DFT results

Task: estimate the PET-OMAD-S+D3(BJ) (machine-learned potential) result for ordered Cd0.375Zn0.625Te in R3m.
Answer: lowest zone-centre optic mode frequency (negative when imaginary) 17.07 cm-1

Task: estimate the DFT-PBEsol result for AlCu3Pt4 in I4/mmm (+2% biaxial (001) strain at constant perpendicular cell length).
Answer: calculated bandgap 0.00 eV